{"formula": "amorphous Ti0.7Si0.3O1.22N0.52 on Ge", "xc": "DFT (r2SCAN)", "remark": "a learned potential made the glass; this method failed its lab check", "insulator density [g/cm³]": 3.204, "insulator's optical permittivity": 4.787}
{"formula": "Ti0.9La0.1O1.95/4H-SiC interface", "xc": "DFT (r2SCAN)", "remark": "a learned potential made the glass", "insulator density [g/cm³]": 3.689, "insulator's optical permittivity": 4.467}
{"formula": "Nb0.7Ga0.3O2.2/silicon interface", "xc": "DFT (r2SCAN)", "remark": "a learned potential made the glass; this method failed its lab check", "insulator density [g/cm³]": 4.046, "insulator's optical permittivity": 3.763}
{"formula": "amorphous Al0.5Ca0.5O0.76N0.33 on GaN", "xc": "DFT (r2SCAN)", "remark": "a learned potential made the glass", "insulator density [g/cm³]": 2.914, "insulator's optical permittivity": 3.433}